DFT results

Ti6Ga2N [Fm-3m] was studied in r2SCAN (remark: the magnetic order is undecided), where its maximum local magnetic moment equals 0.09 Bohr magnetons, its μ_0M_s equals 0.09 T, its absolute DOS spin polarization at EF equals 82 % and its energy gain of the FM state over the most stable alternative spin configuration equals 2.9 meV per magnetic atom.

Ti2Ni8IrPtAl4 [P4/mmm] was studied in r2SCAN, where its cell volume per atom equals 12.1 A^3/atom.

Within a dielectric-dependent hybrid with spin–orbit coupling, NaSbO3/SrHf0.25Ti0.75O3 on SrHf0.25Ti0.75O3(001) (remark: this method failed a lab check: barrier for electrons) is found to have a ΔEc (SrHf0.25Ti0.75O3 relative to NaSbO3) of 1.56 eV.

Within r²SCAN+rVV10, an anti-ThCr2Si2-type La2BiO2(103)/cubic Si(110) stack, fit 4 is found to have a closest atomic contact across the interface of 1.70 angstrom and an interface dipole Δ of -1.41 eV.

a TiO2(100) (P4_2/mnm)/cubic CsPbBr3(100) stack was studied in r²SCAN+rVV10, where its work of separation W_sep equals 0.332 J/m^2, its closest atomic contact across the interface equals 2.92 angstrom and its interface dipole Δ equals 1.06 eV.

CdAs2 [I4122] was studied in r²SCAN+rVV10, where its rigidity modulus equals 22 GPa and its Young's modulus E equals 57 GPa.

Within r²SCAN+rVV10 with HSE06 band edges, cubic CaS(100) on tetragonal CuInSe2(110) is found to have a ΔEv (CaS relative to CuInSe2) of -1.32 eV and a ΔEc (CaS relative to CuInSe2) of 1.33 eV.

a cubic KTaO3(100)/cubic SrTiO3(100) stack was studied in r²SCAN+rVV10, where its work of separation W_sep equals 1.16 J/m^2, its closest atomic contact across the interface equals 2.03 angstrom and its interface dipole Δ equals -2.65 eV.

YRu2Si2 [I4/mmm] (partner: Mg(0001)) was studied in a learned potential, on a structure that it relaxed and DFT didn't, where its work of adhesion to Mg(0001) from a machine-learning potential (structure relaxed with the potential, not with DFT) equals 2.16 J/m^2 and its wetting ratio with Mg(0001) from a machine-learned potential (structure relaxed with that potential, not with DFT) equals 1.67.

Within r²SCAN+rVV10, a fcc Al(100)/cubic HfN(100) stack is found to have a work of separation W_sep of 1.86 J/m^2, a closest atomic contact across the interface of 2.23 angstrom and a work function of Al minus that of HfN of 2.28 eV.

Within r²SCAN+rVV10 with HSE06 band edges, cubic MgAl2O4(110) on cubic CsPbBr3(110) is found to have a ΔEv (MgAl2O4 relative to CsPbBr3) of -3.43 eV and a ΔEc (MgAl2O4 relative to CsPbBr3) of 2.82 eV.

Ta8Ni7B6 [R-3] was studied in r2SCAN, where its mass per unit volume equals 12.53 g/cc, its atomization energy per atom equals 6.66 eV per atom and its DOS at the Fermi level equals 0.59 per eV per atom.